First-principles data

At the HSE06 level, the BiMnSe3(010) surface (P2_1/m) (5.5 Å film) (remark: doubtful: it includes the strain energy of another functional's geometry) shows a surface energy of 0.23 J/m².
According to vdW-DF3-opt1, the Ge3Ta4V(101) surface (I4/mcm) (11.1 Å film) (remark: doubtful: it includes the strain energy of another functional's geometry) has a surface energy of 2.19 J/m².
According to TM, the stannite CdCu2SiTe4(100) surface (I-42m) (15.2 Å film) (remark: doubtful: it includes the strain energy of another functional's geometry) has a surface energy of 0.60 J/m².
According to HSE12s, the (101) surface of Sr2Pd (I4/mcm) (12.7 Å film) (remark: doubtful: it includes the strain energy of another functional's geometry) has a surface energy of 0.44 J/m².
At the LDA (VWN) level, the Ir2Ni(110) surface (Immm) (13.0 Å film) (remark: doubtful: it includes the strain energy of another functional's geometry) shows a surface energy of 2.66 J/m².
According to PBEsol, the AsGaInSb(110) surface (P222_1) (13.0 Å film) has a surface energy of 0.48 J/m².
According to MS-PBEl, the (10-10) surface of Mg2IrAl3 (P63/mmc) (4.5 Å film) (remark: doubtful: it includes the strain energy of another functional's geometry) has a surface energy of 1.07 J/m².
At the optB88-vdW level, the (11-20) surface of SrGeF6 (R-3m) (3.6 Å film) shows a surface energy of 0.50 J/m².
At the r²SCAN+rVV10 level, the LaNNi2Sb(100) surface (Cmcm) (5.6 Å film) shows a surface energy of 1.64 J/m².
At the SevenNet-l3i5 (machine-learned potential) level, the CdPb3SeTe3(010) surface (Cm) (6.6 Å film) shows a surface energy of 0.32 J/m².
At the SOGGA level, the (010) surface of CdHg4S2Se3 (Imm2) (8.5 Å film) (remark: doubtful: it includes the strain energy of another functional's geometry) shows a surface energy of 0.23 J/m².
According to PBEsol, the Cu2NiSr(10-10) surface (R-3m) (4.7 Å film) has a surface energy of 1.21 J/m².
According to PBEsol, the layered perovskite O4Sr2V(001) surface (6.3 Å film) has a surface energy of 0.69 J/m².
At the r²SCAN+D3(BJ)-ATM level, the AgCaLaY(110) surface (P4mm) (7.7 Å film) shows a surface energy of 0.83 J/m².
According to PBEsol, the As2BaLaNi2(11-20) surface (P-3m1) (4.1 Å film) has a surface energy of 1.07 J/m².
At the r²SCAN+rVV10 level, the AsCaNNi(100) surface (P4/nmm) (5.5 Å film) shows a surface energy of 1.40 J/m².